Simulation summary

Formula & Space group & System & Functional & Remark & Result & experiment \\
\hline
LiSb & P4/mmm & Li-site Au, 1 of 16 replaced & rev-vdW-DF2 & doubtful & substitution energy 1.49 eV & - \\
(11-20) Li2HfF6 surface & P-31m & d_slab = 5.0 Å & GGA-PBE & - & electron affinity 1.62 eV & - \\
(0001) hcp Li surface & - & d_slab = 5.1 Å & rSCAN & - & work function 3.44 eV & Li (Im-3m): work function = 3 eV \\
MnBi2S4 & R-3m & - & LDA & - & net moment 0.71 μB/atom & - \\
TiTaSi4 & - & (110)-oriented film, about 8 Å thick, orientation given in the ordered crystal's axes, with germanium in place of the outermost silicon & LDA & - & density of states within about 0.2 eV of the Fermi level 0.546 states/eV per atom & - \\
(110) zincblende InBi surface & - & d_slab = 14.2 Å & GGA-PBEsol & - & surface energy 0.33 J/m2 & - \\
Sr4Bi3 & I-43d & Ge substituting for Bi, 16.7% Ge & LDA & doubtful & density of states within about 0.4 eV of the Fermi level 0.679 states/eV per atom & - \\
W3Ag & Pm-3m & - & GGA-PBEsol & - & volume 15.7 Å³/atom & - \\
(001) Ge surface & - & slab thickness 5.7 Å, H-passivated & r2SCAN+rVV10 & - & ionization energy 5.29 eV & - \\
Ta2O5 & Cmmm & O-site F (site 2 of 3), with 20% fluorine & GGA-PBEsol & doubtful: the moment doesn't fit the electron count, so bands are partly filled on this k-mesh & calculated widest gap near the Fermi level 1.878 eV; calculated gap between filled and empty levels 0.000 eV & undoped Ta2O5 (phase not stated): band gap = 4.2 eV (300 K) \\
(11-20) Ru2N surface & R-3m & d_slab = 5.4 Å & GGA-PBEsol & - & density of states within about 0.2 eV of the Fermi level 0.782 states/eV per atom & - \\
In2SeS & P-3m1 & two-dimensional (2D) nanosheet, 1-layer & PBE+D3(BJ) & - & calculated band gap 1.72 eV & - \\
RuIr & P-6m2 & - & LDA & - & density of states within about 0.2 eV of the Fermi level 0.866 states/eV per atom; mean Fermi velocity 5.618 10⁵ m/s & - \\
(110) B2 WMo surface & - & d_slab = 4.4 Å & LDA & - & work function 5.05 eV & - \\
(10-10) 2H-SiC surface & - & slab thickness 13.3 Å, H-passivated & PBEsol+D3 & - & electron affinity 2.46 eV & - \\
Cu2STe & P4mm & two-dimensional (2D) nanosheet, number of layers: 2 & r²SCAN & doubtful & work function 6.29 eV & - \\